Simulation summary

| Crystal | Space group | System | Method | Remark | Result |
|---|---|---|---|---|---|
| HfO2 | Pca21 | Zr on Hf's site next to interstitial O, charge +1, spin 1/2, about C1 symmetry, nucleus: O with 3 Hf at 2.06 to 2.15 Å, 2.54 Å from the atom with the most spin | HSE | this charge is never the stable one; the electron may be partly the host's own | Fermi contact hyperfine coupling a$_{iso}$ of ¹⁷O -8.49 MHz; anisotropic ¹⁷O hyperfine coupling constant b (A∥ = a + 2b) -6.28 MHz; nuclear quadrupole coupling constant of ¹⁷O 2.48 MHz; EFG asymmetry parameter η 0.30; Voronoi atomic spin population ρ 0.035 electrons; s-orbital spin population in the atom's PAW sphere 0.001 electrons |
| N/β-Si$_3$N$_4$(10-10) (4.5 NH$_2$ nm⁻², 4.5 NH nm⁻²) | - | surface concentration 0.76E14 cm-2 | HSE06-D3//r²SCAN+rVV10 | not checked against measurements; at best metastable, as a reacted form is lower in r2SCAN+rVV10; a bond of the surface opens | adsorbate binding energy E$_b$ (more negative = stronger binding) -1.52 eV; adsorption energy E$_{ads}$, with ½ E(N$_2$) as the adsorbate reference 3.38 eV |
| amorphous In-Ga oxide (In:Ga = 1:1) | - | In atom (neighbours O at 2.08, 2.10, 2.13 and 2.23 Å; H at 1.89 Å; nearest metal In at 3.15 Å; 1.89 Å from the defect) at an O vacancy holding one H (charge 0; as H on metal; the missing O was bonded to 2 In and 1 Ga; nearest metals Ga at 2.0 Å, In at 2.0 Å, In at 2.1 Å, In at 3.7 Å and Ga at 3.7 Å) | LAK on r²SCAN geometries | a learned potential made the glass; it may ionize in a larger cell; this form is never the stable one in HSE06 | s-orbital spin population in the atom's PAW sphere -0.005 electrons; p-projected spin density integrated over the atomic PAW sphere 0.007 electrons; d-projected spin population within the atomic PAW sphere 0.007 electrons |
| single Ar atom inserted into amorphous Ru$_{50}$Ta$_{50}$ | - | in one cell, at the highest saddle of the easiest endless path, with nearby atoms Ta 2.51, Ta 2.60, Ru 2.66, Ta 2.80, Ru 2.93, Ta 3.19 Å away, without zero-point energy | PBEsol on rescaled r²SCAN geometries | not checked against measurements; a site's energy may be too low, if the glass itself settled; a most stable site has a host atom moved to another place, and a lower one may have been missed; for H in metallic glasses such barriers are mostly above the measured ones; a learned potential made the glass | activation energy for diffusion 2.72 eV |
| SiO$_2$-covered GaN(1-100) | - | O atom (bonded to 1 Si at 1.61 Å and 1 Ga at 1.78 Å with an angle of 140°; 2.9 Å from the defect's centre; 1.2 Å into the amorphous SiO2 from the interface) at an N vacancy (charge +1; 0.6 Å into the GaN from the interface) in a stack | HSE06 ΔSCF | atoms' shifts narrowly missed their lab check; one small model of the interface; atoms move off their sites | XPS binding-energy shift of O 1s from the same atom's defect-free value 0.75 eV |
| wurtzite GaN | - | In–B complex (In$_{\mathrm{Ga}}$–B$_{\mathrm{Ga}}$), q = +1, S = 1/2, approximately C1 symmetry | r²SCAN on HSE06 geometries | - | N↑ − N↓ summed over all B atoms 0.00 electrons; N↑ − N↓ summed over all Ga atoms -0.02 electrons; N↑ − N↓ summed over all In atoms 0.00 electrons; N↑ − N↓ summed over all N atoms 1.02 electrons |
| α-Ge | - | H–vacancy complex (H$_{\mathrm{i}}$–V$_{\mathrm{Ge}}$), at the measured lattice, charge -2, spin 1/2, about Cs symmetry, nucleus: Ge with 4 Ge at 2.45 to 2.46 Å, 4.31 Å from the atom with the most spin, mean of 2 alike | HSE | probably depends on the cell's size; sensitive to the k-mesh | Voronoi atomic spin population ρ 0.017 electrons; s-orbital spin population in the atom's PAW sphere 0.001 electrons; p-projected spin magnetization within the atom's PAW sphere 0.009 electrons |
| amorphous In-Zn oxide (In:Zn = 5:1) | - | O atom (neighbours In at 2.08 Å (which has 5 O), In at 2.09 Å (5 O), Zn at 2.18 Å (5 O), In at 2.38 Å (5 O); 1.88 Å from the defect) at an O vacancy (charge +2; the missing O was bonded to 2 In and 1 Zn; nearest metals Zn at 2.3 Å, In at 2.3 Å, In at 2.5 Å, Zn at 3.0 Å and Zn at 3.1 Å) | r²SCAN with half a core hole | such values missed their lab check; a learned potential made the glass | O K-edge XAS onset shift vs. the same atom in the defect-free structure 0.43 eV; defect-induced shift of the same atom's O K-edge absorption centroid -0.22 eV |
| clean rhenium (0001) surface | - | ordered monolayer of the thiol C12H26S (R-SH → RS* + ½ H2, R = dodecyl) | rev-vdW-DF2 | not checked against measurements; a small difference, which magnifies errors | differential reaction energy per molecule from 3.81 to 4.36 molecules/nm² (negative = favorable) -2.6 eV; differential reaction energy per molecule from 4.36 to 5.08 molecules/nm² (negative = favorable) -1.6 eV |
| 2H-MoS2 | P63/mmc | vacancy of Mo next to interstitial H, 2H polytype, at the measured lattice, charge -3, Cs symmetry | HSE | the structure may be metastable in r2SCAN | H–S bond length at the defect 1.351 Å |
| aqueous-phase first transition state for Si-N bond cleavage of Si(CH$_3$)$_2$(NH$_2$)-NHSiH$_3$, a SiCN cluster model, by OH⁻ in the presence of N(CH$_3$)$_4$⁺ | - | 3 further explicit waters, etchant at 1 mol/L, its parts already together, associative path; at this point: Si-O forms | ωB97M-V/SMD//B3LYP-D4 | - | Wiberg bond index of the Si–N bond to the leaving group 0.76; central Si atomic charge (IAO) 1.55 e; leaving-nitrogen IAO charge -1.16 e; Wiberg bond index (WBI) for the incipient Si–O bond 0.24 |
| zincblende GaP | - | Ta incorporated on the Ga sublattice (Ta$_{\mathrm{Ga}}$), overall spin moment 1 μB when the defect charge is +1, 2 μB when it is 0 | DD-r²SCAN | - | (+/0) CTL above the VBM 0.77 eV; (+/0) CTL below the CBM 1.58 eV |
| HfO$_4$Si | I4$_1$/amd | vacancy–P complex (V$_{\mathrm{Hf}}$–P$_{\mathrm{Si}}$), charge 0, spin 1/2, about C1 symmetry, nucleus: Hf with 8 O at 1.97 to 2.36 Å, 2.36 Å from the atom with the most spin | HSE | this charge is never the stable one | Voronoi atomic spin population ρ -0.009 electrons; p-projected spin magnetization within the atom's PAW sphere -0.001 electrons; d-orbital spin population in the atom's PAW sphere -0.008 electrons |
| gaseous CrCp(CO)2(NO) | - | name: dicarbonyl(cyclopentadienyl)(nitrosyl)chromium | G0W0@ωB97X-D3(BJ)//ωB97X-D3(BJ) | not checked against measurements | IE of occupied level 19, numbered from the top with degenerate levels merged 35.5 eV |
| bare Al(111) | - | surface Al atom (bonded to 9 Al, and to Zr of the adsorbate; 0.1 Å above the adsorbate-free surface's top heavy atom; one of 2 alike) beside intact adsorbed Zr(NMe2)4, coverage 0.91 per nm² | r²SCAN+rVV10 | - | Al-Al bond length (min) 2.81 Å; longest Al–Al bond length 2.86 Å; distance from surface Al to the bonded Zr atom of the adsorbate 3.11 Å |
| decomposition of surface-bound HCOOH to surface-bound CHOH and O on Mo(321) with 9.0 coadsorbed CO per nm² | - | surface cell area 1.11 nm² | rev-vdW-DF2 | this method missed its lab check on clean surfaces' barriers; the layer rearranges into a higher form than its reference, and a lower one may exist; the layer has a lower arrangement that the search missed; the barrier may be too high, as the path starts above the reactants' lowest state; the search may have missed a lower arrangement of the layer | activation energy of the reverse reaction from the separately adsorbed products 1.39 eV |